Simulation summary

La2FeAlO6 (space group I4/m, No. 87), (100) slab, film thickness 10.8 Å
functional: DFT-HSE06
remark: not the ground state
calculated bandgap: 3.35 eV

Rb2TiCl4Br2 (space group I4/mmm), (100) surface, 3.6 Å film
functional: DFT-HSE06
VBM depth below vacuum: 7.40 eV

α-MgCl2, two-dimensional crystal, 1L
functional: HSE06+BSE
Eb^exc of the direct-exciton ground state: 1.844 eV
lowest bright exciton energy: 5.654 eV

InGa2Te2Se (space group Cm), sheet, 1 layer
functional: DFT-r2SCAN
CBM depth below vacuum: 3.58 eV

MnAl2Ge, (001)-cut slab, thickness ≈ 8 Å, indices referred to the ordered cell
functional: DFT-HSE06
calculated bandgap: 0.00 eV

Co3Pt2Ni4, (100)-cut slab, slab thickness of about 11 Å, indexed in the ordered cell, Ni atoms nearest the surface replaced with Fe
functional: DFT-PBEsol
total magnetic moment per atom: 1.17 Bohr magnetons per atom

Zr5GeN8 (space group I-4, No. 82)
functional: DFT-PBEsol
cell volume per atom: 10.8 Å³ per atom

Sr6Pt2Pd, (10-10)-cut slab, slab thickness of about 13 Å, indexed in the ordered cell, Pt atoms nearest the surface replaced with Ni
functional: DFT-PBEsol
WF: 2.69 eV